Calculated properties

With ωB97M-V/SMD//B3LYP-D4, we obtain for Si–Si bond breaking by HF attack on SiF3-SiH3 in water (cluster model for Si) (1 M etchant, 3 more waters treated explicitly, associative channel) (remark: this method missed its lab check) an electronic energy of the entrance-channel complex relative to the separated-reactant asymptote of -26.8 kJ/mol, an electronic energy change from the isolated reactants to the first TS (silicon–fluorine bond formation and 2 hydrogen transfers) of -21.1 kJ/mol, an electronic energy ΔE of the addition intermediate referenced to the free reactants of -52.0 kJ/mol, an electronic energy of the second transition state relative to the separated reactants (Si-O forms, Si-Si breaks and H transfer) of 60.8 kJ/mol and an electronic energy of the exit-channel complex relative to the separated-reactant asymptote of -157.2 kJ/mol. With ωB97M-V/SMD//B3LYP-D4, we obtain for Ge-Si bond breaking by H2O, with assistance from H3PO4, in the water-solvated GeH2(SiH3)-SiH3 cluster model of SiGe (extra explicit H2O: 3, etchant: 1 mol/L, pathway: direct, no adduct) (remark: this method missed its lab check) an electronic energy of the entrance-channel complex relative to the separated-reactant asymptote of -24.7 kJ/mol, an electronic energy of the transition state relative to the separated reactants (Ge-O forms, Ge-Si breaks and H transfer) of 160.3 kJ/mol and an electronic energy of the exit-channel complex relative to the separated-reactant asymptote of -20.7 kJ/mol.